Simulation summary

Formula; Symmetry; Case; Theory; Average volume per atom [Å³ per atom]
rhombohedral Bi2 Na1 O6 Sc1; R3; +3% isotropic strain within the (0001) plane; PBEsol; 14.4